{"formula": "LiTaTeO6", "sg": "R3", "case": "element: Na", "xc": "the filling of voids (a learned potential's choice of filling)", "moles of Na atoms taken up per mole of host formula units": 1}